At the r2SCAN level, TcRh3 in R-3m shows a theoretical E_g of 0.00 eV.
At the an optimally tuned hybrid with spin-orbit coupling level, GaSbO4 in Cmmm shows a theoretical E_g of 3.95 eV.
At the HSE06+D3 level, AgHg2GaTe4 in Pm shows a theoretical E_g of 0.22 eV.
At the DD-r2SCANH level, ScAlCO in P3m1 shows a theoretical E_g of 2.31 eV.
According to HSE06, ZrWMoO8 in P3m1 has a theoretical E_g of 4.77 eV.
At the HSE06 level, YAgSe2 in P2_12_12_1 shows a theoretical E_g of 2.05 eV.
At the HSE06 level, hexagonal La2O3 shows a theoretical E_g of 5.29 eV. Experimentally, it has a band gap of 5.8 eV (hexagonal).
At the DD-RSH-CAM with spin-orbit coupling level, MgIn2Te4 in I-4 shows a theoretical E_g of 2.03 eV.
At the DD-r2SCANH with spin-orbit coupling level, CuI in P4/nmm shows a theoretical E_g of 3.21 eV. Measurements on CuI (cubic (Td)) find a band gap of 3.12 eV (single crystal, direct).
At the PBEsol level, AcNiSi3 in I4mm shows a theoretical E_g of 0.00 eV.
According to r2SCAN+rVV10, Ag2CdTeI2 in Pmn2_1 has a theoretical E_g of 1.49 eV.
According to r2SCAN, CsSrIrH6 in F-43m has a theoretical E_g of 3.28 eV.